Calculated properties

rev-vdW-DF2 run on C migration in bulk Ru (remark: the same calculation in r2SCAN missed its lab check) finished: energy penalty for substitutional occupancy by C relative to its most stable state there = 1.99 eV, energy of interstitial C above the most favourable C configuration there = 0.00 eV
rev-vdW-DF2 run on amorphous SiO2 surface carrying 4.1 × 10¹⁴ OH/cm², band of the C-C stretch of CH bonded to two C and Ru (the lower in wavenumber of 2 such; one mode per cell) at the reacting site before the step O-H* + O-Ru(C5H5)* → (O)2Ru* + CpH (earlier: RuCp2 binds at O-H and loses Cp as CpH), 1.5 nm² surface cell (remark: one small patch, and a learned potential made the glass) finished: mean bond distance of the stretching bonds = 1.441 Å
r²SCAN on r²SCAN+rVV10 geometries run on GeSe2 in the amorphous state, reaction Se-Se + H2S → Se-SH + H-Se of one molecule with one Se-Se bond, at one 2.34 Å bond picked for a low transition state and for a low product, with the attacked Se bonded to 1 Se and 1 Ge, and the leaving Se to 1 Se and 1 Ge at an angle of 101° to the bond (remark: barely checked against measurements; a learned potential made the glass; other bonds change too; probably about 0.2 eV too low, to judge by coupled cluster on molecules; a higher saddle may lie on the way) finished: activation energy relative to the molecule's lowest-energy state next to the bond = 1.19 eV
DFT-PBEsol run on a single Zn adatom at an A step (with a square microfacet) of Ag(111) finished: step-foot site energy referenced to the terrace = -0.518 eV
r²SCAN with HSE06 band edges + a polaron self-interaction correction run on ordered Hf0.5Zr0.5O2 (space group Cmmm), Sr replacing Zr, growth conditions chosen to minimise the dopant's formation energy, chemical potentials of -5.72 eV (Sr) and -9.04 eV (Zr) referenced to the elements (remark: the host itself is unstable; the chemical potentials are unsure; not checked against measurements) finished: formation energy (charge -1, Fermi level at VBM) = 5.52 eV
r²SCAN+rVV10 run on Si(100)-(2×1), with one H on each dimer atom, gain peak (mostly the antisymmetric C-H stretch of CH3 bonded to O; the higher in wavenumber of 2 such) in the infrared difference spectrum (after less before, reacting groups only, field normal to the surface, 20 cm-1 line width) of the step Si-H* + SiPh(OMe)3 → Si-SiPh(OMe)2* + MeOH, 1.2 nm² cell (remark: not checked against measurements; the product may have lower forms) finished: IR intensity gained per cell (single-line equivalent at equal height) = 1.2 km/mol
PBEsol on HSE06 geometries run on hexagonal GaN, S-vacancy pair (S_N–Vac_Ga), S = 3/2 center, net charge +1, symmetry ~C3v (remark: the ground state is unsure) finished: net spin magnetization summed over all Ga sites = 0.04 electrons, net spin magnetization summed over all N sites = 2.81 electrons, net spin magnetization summed over all S sites = 0.15 electrons
binary-encounter-Bethe (BEB) theory on Hartree-Fock orbitals with an ωB97M-V threshold run on gaseous Zr(OMe)4(NHMe2), name: (dimethylamine)tetramethoxozirconium (remark: not checked against measurements) finished: electron-impact ionisation rate coefficient for Maxwellian electrons at kT = 2 eV = 6.3e-16 m³/s, electron-impact ionisation rate coefficient for Maxwellian electrons at kT = 3 eV = 5e-15 m³/s, electron-impact ionisation rate coefficient for Maxwellian electrons at kT = 5 eV = 3.4e-14 m³/s, electron-impact ionisation rate coefficient for Maxwellian electrons at kT = 10 eV = 1.9e-13 m³/s
harmonic transition-state theory on rev-vdW-DF2 run on splitting of an adsorbed CF species into atomic C and atomic F, both adsorbed on Ir(100) (remark: this method missed its lab check on barriers) finished: decadic logarithm of the forward rate coefficient in s⁻¹ at 200 °C = -0.5, decadic logarithm of the forward rate coefficient in s⁻¹ at 300 °C = 1.8, decadic logarithm of the forward rate coefficient in s⁻¹ at 400 °C = 3.5, log10 of the reverse rate coefficient in s⁻¹ per surface site at 300 °C, for unit coverages of the reacting species = 1.5
r²SCAN+rVV10 run on bulk AlF3 (space group R-3c), etch reaction AlF3(s) + 3 H2O(g) → Al(OH)3(g) + 3 HF(g) finished: net reaction energy per atom removed = 4.88 eV
transition-state theory on RPBE with r²SCAN+rVV10's prefactor run on one adsorbed Ir atom on a (111)-oriented Au substrate compressed by 3% along both in-plane directions (remark: not checked against measurements; functionals disagree on its spin; the prefactor is assumed, and may be tenfold off) finished: exchange rate per path with a surface atom at 25 °C = 180000 s⁻¹, exchange rate per path with a surface atom at 100 °C = 5e+06 s⁻¹, exchange rate per path with a surface atom at 250 °C = 2.3e+08 s⁻¹, exchange rate per path with a surface atom at 400 °C = 1.9e+09 s⁻¹
r²SCAN+rVV10 run on organosilicate glass (SiCOH) with one methyl group to each Si (modelled as Si22C22O33H66), reaction Si-O + CH3OH → Si-OCH3 + H-O of one molecule with one Si-O bond, at one 1.63 Å bond picked for a low product, with the attacked Si bonded to 4 O, and the leaving O to 2 Si at an angle of 128° to the bond, at the transition state (remark: the glass is a bond-switching model) finished: imaginary frequency (rest of the glass fixed) = 517 cm-1, leaving-group distance d(Si–O_lg) at the attacked Si = 2.02 Å, Si···O separation of the attacked centre and the guest molecule's O = 1.82 Å, O–H distance (O from the molecule, H the transferred atom) = 1.12 Å, distance d(O–H) between the leaving and transferred atoms = 1.31 Å
HISS + one-dimensional multiphonon theory with HSE06 coupling run on 4H-SiC (space group P63mc), N-vacancy pair (N_C–Vac_C), h and k C sites, moment 0 μB for q = +1 and 1 μB for q = 0, metastable structure for q = +1 (remark: other routes probably dominate; such values missed their lab check badly, and real capture can be far faster) finished: hole capture cross-section σp at 300 K via direct multiphonon emission, defect charge q = 0 before capture = 5.1e-21 cm²
DFT-r2SCAN run on In2O3 in the amorphous state, O atom (bonded to 3 In; 3.06 Å from the defect) at an O vacancy (charge +2; the missing O was bonded to 3 In; nearest metals In at 2.3 Å, In at 2.3 Å, In at 2.6 Å, In at 3.0 Å and In at 3.5 Å) (remark: such values missed their lab check; a learned potential made the glass; includes a lasting rearrangement of the glass) finished: ¹⁷O quadrupolar coupling constant C_Q = 3.21 MHz, asymmetry parameter of the nuclear quadrupole interaction = 0.45
transition-state theory on RPBE with PBEsol's prefactor run on one Ti adatom on strained Rh(111) (εxx = εyy = +3%) (remark: not checked against measurements) finished: per-path rate constant for hopping in the lowest-barrier direction at 25 °C = 5.2e+07 s⁻¹, per-path rate constant for hopping in the lowest-barrier direction at 100 °C = 4.7e+08 s⁻¹, per-path rate constant for hopping in the lowest-barrier direction at 250 °C = 5.7e+09 s⁻¹, per-path rate constant for hopping in the lowest-barrier direction at 400 °C = 2.3e+10 s⁻¹
HSE06 ΔSCF on r²SCAN geometries run on amorphous In-Ga oxide (In:Ga = 2:1), In atom (neighbours O at 2.06, 2.08, 2.10, 2.18 and 2.18 Å; nearest metal Ga at 3.01 Å; 3.03 Å from the defect) at interstitial H (charge +1; as a hydroxyl; nearest metals In at 2.5 Å, In at 2.6 Å, In at 2.8 Å, Ga at 2.9 Å and In at 3.0 Å) (remark: not checked against measurements; a learned potential made the glass; includes a lasting rearrangement of the glass; without the cell's charged background, about 0.2 eV higher per unit of positive charge) finished: In 3d core-level binding energy shift relative to the In average in the defect-free film = -0.26 eV